Simulation summary

We ran r2SCAN on orthorhombic KClO₂ (potassium chlorite) (Cmcm) and found that its K 3p electron count per atom (filled states) is 6.0, its centre of gravity of the occupied K 3p states with respect to the top of the valence band is -13.14 eV, its Cl 3p electron count per atom (filled states) is 3.5, its centre of gravity of the occupied Cl 3p states with respect to the top of the valence band is -6.23 eV, its O 2p electron count per atom (filled states) is 4.7 and its centre of gravity of the occupied O 2p states with respect to the top of the valence band is -3.91 eV.

When orthorhombic YAg₅Ga₇ (Imm2) is calculated with r2SCAN, the Ga 4p electron count per atom (filled states) is 2.2 and the occupied Ga 4p band centre relative to EF is -3.67 eV.

We ran r²SCAN+U on orthorhombic GaVO₃ (Cmcm) and found that its Ga 4s electron count per atom (filled states) is 0.5, its centre of gravity of the occupied Ga 4s states with respect to the top of the valence band is -7.21 eV, its Ga 4p electron count per atom (filled states) is 0.7, its centre of gravity of the occupied Ga 4p states with respect to the top of the valence band is -5.28 eV, its V 3d electron count per atom (filled states) is 3.1 and its centre of gravity of the occupied V 3d states with respect to the top of the valence band is -2.01 eV.

We ran r²SCAN+rVV10 on tetragonal Cs₂Ag₂Cl₅ (P4/mmm) and found that its Cs 5p electron count per atom (filled states) is 6.0, its occupied Cs 5p band centre relative to EF is -6.94 eV, its Ag 4d electron count per atom (filled states) is 9.7, its occupied Ag 4d band centre relative to EF is -2.95 eV, its Cl 3p electron count per atom (filled states) is 5.6 and its occupied Cl 3p band centre relative to EF is -2.33 eV.

We ran r²SCAN+rVV10 on monoclinic C₄H₁₄MgN₂O₁₀P₂ (P2₁) and found that its N 2p electron count per atom (filled states) is 3.9, its centre of gravity of the occupied N 2p states with respect to the top of the valence band is -6.99 eV, its H 1s electron count per atom (filled states) is 0.6, its centre of gravity of the occupied H 1s states with respect to the top of the valence band is -5.72 eV, its C 2p electron count per atom (filled states) is 2.4 and its centre of gravity of the occupied C 2p states with respect to the top of the valence band is -5.30 eV.

When trigonal FrRb₃Na₂Bi₂ (P3m1) is calculated with r²SCAN+rVV10, the Rb 4p electron count per atom (filled states) is 6.0, the centre of gravity of the occupied Rb 4p states with respect to the top of the valence band is -12.27 eV, the Bi 6s electron count per atom (filled states) is 1.8, the centre of gravity of the occupied Bi 6s states with respect to the top of the valence band is -9.15 eV, the Bi 6p electron count per atom (filled states) is 4.7 and the centre of gravity of the occupied Bi 6p states with respect to the top of the valence band is -0.47 eV.

When monoclinic AgAu(CN)₄ (silver tetracyanoaurate) (P2/c) is calculated with r2SCAN, the N 2p electron count per atom (filled states) is 3.6 and the centre of gravity of the occupied N 2p states with respect to the top of the valence band is -3.50 eV.

When rhombohedral ordered PdIn₀.₂₅Ga₀.₇₅ (R3) is calculated with r2SCAN, the Ga 4s electron count per atom (filled states) is 1.1, the occupied Ga 4s band centre relative to EF is -6.63 eV, the Ga 4p electron count per atom (filled states) is 2.1 and the occupied Ga 4p band centre relative to EF is -3.74 eV.

When monoclinic LiUBr₅ (C2/c) is calculated with r²SCAN+U, the U 6d electron count per atom (filled states) is 2.2, the U 5f electron count per atom (filled states) is 2.8, the centre of gravity of the occupied U 5f states with respect to the top of the valence band is -0.73 eV, the Br 4p electron count per atom (filled states) is 5.3 and the centre of gravity of the occupied Br 4p states with respect to the top of the valence band is -1.75 eV.

We ran r²SCAN+rVV10 on LiUSn2S5 (Cmc21) and found that its S 3p electron count per atom (filled states) is 4.5 and its centre of gravity of the occupied S 3p states with respect to the top of the valence band is -3.01 eV.

When rhombohedral CdSnSbAs (R3m) is calculated with r²SCAN+rVV10, the Cd 4d electron count per atom (filled states) is 10, the occupied Cd 4d band centre relative to EF is -8.73 eV, the Sn 5s electron count per atom (filled states) is 1.4, the occupied Sn 5s band centre relative to EF is -8.18 eV, the Sn 5p electron count per atom (filled states) is 2.4 and the Sb 5s electron count per atom (filled states) is 1.7.

When tetragonal CuCoAlSe₄ (P4₁22) is calculated with r2SCAN, the Cu 3d electron count per atom (filled states) is 9.6, the occupied Cu 3d band centre relative to EF is -2.30 eV, the Co 3d electron count per atom (filled states) is 7.7, the occupied Co 3d band centre relative to EF is -1.49 eV, the Al 3p electron count per atom (filled states) is 1.8 and the Se 4p electron count per atom (filled states) is 4.5.

We ran r2SCAN on orthorhombic Gd₃NiSi₂ (Pnma) and found that its Si 3p electron count per atom (filled states) is 3.2 and its occupied Si 3p band centre relative to EF is -2.00 eV.

When tetragonal SrCoRhAs₂ (I4̄m2) is calculated with r2SCAN, the Co 3d electron count per atom (filled states) is 7.9, the occupied Co 3d band centre relative to EF is -2.26 eV, the Rh 4d electron count per atom (filled states) is 8.4, the occupied Rh 4d band centre relative to EF is -3.17 eV, the As 4s electron count per atom (filled states) is 1.7 and the occupied As 4s band centre relative to EF is -11.88 eV.

We ran r2SCAN on hexagonal Y₂Ni₃Ga (P6₃/mmc) and found that its Y 4d electron count per atom (filled states) is 2.3, its occupied Y 4d band centre relative to EF is -2.38 eV, its Ni 3d electron count per atom (filled states) is 8.8, its occupied Ni 3d band centre relative to EF is -1.93 eV, its Ga 4s electron count per atom (filled states) is 1.2 and its occupied Ga 4s band centre relative to EF is -7.13 eV.

We ran r²SCAN+rVV10 on rhombohedral KAc₂PaSe₆ (R3) and found that its K 3p electron count per atom (filled states) is 6.0, its centre of gravity of the occupied K 3p states with respect to the top of the valence band is -12.65 eV, its Ac 6d electron count per atom (filled states) is 1.7, its Ac 5f electron count per atom (filled states) is 0.4, its centre of gravity of the occupied Ac 5f states with respect to the top of the valence band is -2.00 eV and its Pa 6d electron count per atom (filled states) is 2.7.

We ran r2SCAN on hexagonal ordered Ni₃Sn₀.₅Ge₀.₅ (P6̄m2) and found that its Ni 3d electron count per atom (filled states) is 8.9, its occupied Ni 3d band centre relative to EF is -1.89 eV, its Sn 5s electron count per atom (filled states) is 1.4, its occupied Sn 5s band centre relative to EF is -8.90 eV, its Sn 5p electron count per atom (filled states) is 3.0 and its occupied Sn 5p band centre relative to EF is -4.65 eV.

We ran r²SCAN+U on K3NaPu2O9 (P-3m1) and found that its O 2p electron count per atom (filled states) is 4.6 and its centre of gravity of the occupied O 2p states with respect to the top of the valence band is -1.98 eV.

When orthorhombic ZrNbGe (Pnma) is calculated with r2SCAN, the Zr 4d electron count per atom (filled states) is 3.0, the occupied Zr 4d band centre relative to EF is -1.74 eV, the Nb 4d electron count per atom (filled states) is 4.3, the occupied Nb 4d band centre relative to EF is -1.74 eV, the Ge 4s electron count per atom (filled states) is 1.3 and the occupied Ge 4s band centre relative to EF is -8.95 eV.

When 1T-PtS2 (P-3m1) is calculated with r²SCAN+rVV10, the Pt 5d electron count per atom (filled states) is 8.2, the centre of gravity of the occupied Pt 5d states with respect to the top of the valence band is -4.35 eV, the S 3p electron count per atom (filled states) is 4.4 and the centre of gravity of the occupied S 3p states with respect to the top of the valence band is -3.78 eV.

We ran r²SCAN+rVV10 on rhombohedral CaIn₂As₂ (R3̄m) and found that its In 5s electron count per atom (filled states) is 1.1, its centre of gravity of the occupied In 5s states with respect to the top of the valence band is -6.35 eV, its In 5p electron count per atom (filled states) is 1.8, its As 4s electron count per atom (filled states) is 1.6, its centre of gravity of the occupied As 4s states with respect to the top of the valence band is -11.31 eV and its As 4p electron count per atom (filled states) is 4.2.

We ran r2SCAN on Hf2TiNi2Pd2As4 (Pm) and found that its Pd 4d electron count per atom (filled states) is 9.1, its occupied Pd 4d band centre relative to EF is -4.19 eV, its As 4s electron count per atom (filled states) is 1.6, its occupied As 4s band centre relative to EF is -12.20 eV, its As 4p electron count per atom (filled states) is 3.8 and its occupied As 4p band centre relative to EF is -4.39 eV.

We ran r2SCAN on trigonal Rh₂Au₃Zn₄ (P3̄m1) and found that its Rh 4d electron count per atom (filled states) is 8.8, its occupied Rh 4d band centre relative to EF is -2.10 eV, its Au 5d electron count per atom (filled states) is 9.8, its occupied Au 5d band centre relative to EF is -5.10 eV, its Zn 3d electron count per atom (filled states) is 10 and its occupied Zn 3d band centre relative to EF is -7.58 eV.

We ran r2SCAN on tetragonal SrAu₂Zn₄ (P4₂/mnm) and found that its Au 5d electron count per atom (filled states) is 9.8, its occupied Au 5d band centre relative to EF is -5.18 eV, its Zn 3d electron count per atom (filled states) is 10 and its occupied Zn 3d band centre relative to EF is -7.67 eV.

We ran r2SCAN on monoclinic TaCoP (P2₁/m) and found that its Ta 5d electron count per atom (filled states) is 4.3, its occupied Ta 5d band centre relative to EF is -3.78 eV, its Co 3d electron count per atom (filled states) is 8.0, its occupied Co 3d band centre relative to EF is -2.44 eV, its P 3p electron count per atom (filled states) is 3.6 and its occupied P 3p band centre relative to EF is -6.14 eV.

We ran r2SCAN on orthorhombic Ti₃RhGe₂ (Immm) and found that its Ti 3d electron count per atom (filled states) is 2.9, its occupied Ti 3d band centre relative to EF is -1.97 eV, its Rh 4d electron count per atom (filled states) is 8.3, its occupied Rh 4d band centre relative to EF is -3.55 eV, its Ge 4s electron count per atom (filled states) is 1.4 and its occupied Ge 4s band centre relative to EF is -9.50 eV.

When CrRhPt2 (P4/mmm) is calculated with r2SCAN, the Cr 3d electron count per atom (filled states) is 4.9, the occupied Cr 3d band centre relative to EF is -2.25 eV, the Rh 4d electron count per atom (filled states) is 8.2, the occupied Rh 4d band centre relative to EF is -2.80 eV, the Pt 5d electron count per atom (filled states) is 8.9 and the occupied Pt 5d band centre relative to EF is -3.94 eV.

When Ce2GeNbN5 (Cmc21) is calculated with r2SCAN, the Ge 4p electron count per atom (filled states) is 1.1, the occupied Ge 4p band centre relative to EF is -5.83 eV, the Nb 4d electron count per atom (filled states) is 3.0, the occupied Nb 4d band centre relative to EF is -4.56 eV, the N 2p electron count per atom (filled states) is 4.0 and the occupied N 2p band centre relative to EF is -4.05 eV.

We ran r²SCAN+rVV10 on monoclinic Rb₂Sc₂PaTe₆ (C2/m) and found that its Rb 4p electron count per atom (filled states) is 6.0, its centre of gravity of the occupied Rb 4p states with respect to the top of the valence band is -12.11 eV, its Sc 3d electron count per atom (filled states) is 1.6, its Pa 6d electron count per atom (filled states) is 2.5, its Pa 5f electron count per atom (filled states) is 1.8 and its centre of gravity of the occupied Pa 5f states with respect to the top of the valence band is -0.73 eV.

When tetragonal BaMgNiGa₂ (P4/mmm) is calculated with r2SCAN, the Ba 5p electron count per atom (filled states) is 5.9, the occupied Ba 5p band centre relative to EF is -13.74 eV, the Ni 3d electron count per atom (filled states) is 8.9, the occupied Ni 3d band centre relative to EF is -2.55 eV, the Ga 4s electron count per atom (filled states) is 1.5 and the occupied Ga 4s band centre relative to EF is -6.25 eV.

When monoclinic Ag₂In₂SiS₆ (Cc) is calculated with r2SCAN, the S 3p electron count per atom (filled states) is 4.7 and the centre of gravity of the occupied S 3p states with respect to the top of the valence band is -2.75 eV.

We ran r2SCAN on hexagonal Lu₂CoAl₃ (P6₃/mmc) and found that its Lu 5d electron count per atom (filled states) is 2.2, its occupied Lu 5d band centre relative to EF is -2.27 eV, its Lu 4f electron count per atom (filled states) is 14, its occupied Lu 4f band centre relative to EF is -4.78 eV, its Co 3d electron count per atom (filled states) is 7.9 and its occupied Co 3d band centre relative to EF is -1.77 eV.